DFT results

compound	case	functional	remark	transition level above valence band of amorphous Si3N4 (0/-1) [eV]	transition level above valence band of amorphous Si3N4 (-1/-3) [eV]
N interstitial near the SiO2/Si3N4 interface	z = 1.7 Å into a-SiO2 (z = 0 at interface 1), nearest bonded atoms 3 Si at q = +1 and 2 Si at q = -3	TASK	one site in one model; includes a wider rearrangement of the stack; the defect moves or rebonds away from this site; not converged with the cell's size; its depth differs with its charge; the same calculation in HSE06 missed its lab check	0.62	1.04